Calculated properties

orthorhombic Bi1 Ca2 Mg1 Sb1 (No. 36) was studied in TASK, where its hole mass (harmonic mean over directions) equals 0.276 m_e.

The (001) face of monoclinic B1 Ba1 Cu1 Se3 (No. 12) (21.2 Å film) was studied in vdW-DF, where its electron affinity equals 3.18 eV.

The neutral Te_Nb defect in trigonal Nb1 Te4 Zr1 (No. 164) (24-atom cell) was studied in r²SCAN, where its density of states within about 0.4 eV of the Fermi level equals 0.478 states/eV per atom.

Within GGA-PBEsol, a neutral Al vacancy (8-fold site) in Rh2NiAl3 (P4/mmm) (24-atom cell, from the pure elements) is found to have a formation energy of 2.77 eV.

The Mg_Na defect (site 1 of 2) in rhombohedral Cl6 K1 La1 Na2 (No. 146) (1 in 6) was studied in GGA-PBEsol, where its substitution energy equals 1.95 eV.

Within MACE-MPA-0 (machine-learned potential), Ru substituting for Co (next to 10 Co and 2 Cu) in Co6Cu (C2/m) (1 in 30) is found to have a substitution energy of 0.65 eV.

The (010) face of monoclinic Ag1 Au1 Sn2 (No. 11) (6.5 Å film) was studied in HSE (remark: doubtful: it includes the strain energy of another functional's geometry), where its surface energy equals 0.58 J/m2.

Within SevenNet-0 (machine-learned potential), the Se_Si defect in chalcopyrite cadmium silicon diarsenide (No. 122) (1 in 10) is found to have a substitution energy of 0.87 eV.

The (001) face of monoclinic Ag2 Ba2 S2 Se1 (No. 12) (11.9 Å film) was studied in r²SCAN+SOC, where its ionization energy equals 4.44 eV.

Within PET-MAD-S 1.6 (machine-learned potential), the (100) face of tetragonal Ag1 Li1 Mo1 O4 (No. 82) (5.0 Å film) is found to have a surface energy of 0.33 J/m2.

Within HSE, the Fe_Nb defect in A15 triniobium aluminide (1 in 24) is found to have a substitution energy of 1.73 eV.

Within GGA-PBEsol, tetragonal Cd1 Mg2 Se5 Zn2 (No. 119) is found to have an elastic constant C13 of 46.90 GPa, an elastic constant C33 of 72.16 GPa, an elastic constant C44 of 25.98 GPa, a Poisson's ratio (Hill average) of 0.343, a longitudinal speed of sound in a polycrystal of 4.188 km/s and a transverse speed of sound in a polycrystal of 2.046 km/s.

Within HSE, the neutral F_i defect in monoclinic Cd2 Mg1 S6 Zn3 (No. 8) (36-atom cell, from the pure elements) (remark: doubtful: it includes the strain energy of another functional's geometry) is found to have a formation energy of -1.37 eV.

Within GGA-PBEsol, a neutral Ta vacancy in Ta2BP (P63/mmc) (32-atom cell) is found to have a density of states within about 0.4 eV of the Fermi level of 0.339 states/eV per atom.

Within TM, the Te_Br defect in monoclinic Ba2 Br2 C1 N2 (No. 12) (1 in 8) is found to have a net spin moment of the cell of 1 μB and a largest spin moment on one atom of 0.394 μB.

A neutral Ni vacancy in Mo3Ni2N (P4132) (24-atom cell) was studied in HSE (remark: doubtful: the average over energy may be far from the value at the Fermi level itself, and can even change the other way), where its density of states within about 0.4 eV of the Fermi level equals 0.456 states/eV per atom.